DFT (r2SCAN) gives Y5Pt2In (space group I4/mcm) an indium electric field gradient (V_zz) of -4.93 ×10²¹ V/m², a quadrupole asymmetry parameter for indium of 0.00, a magnitude of C_Q(In) of 92.0 MHz and a position of the highest-frequency peak in the indium NQR spectrum of 15.3 MHz.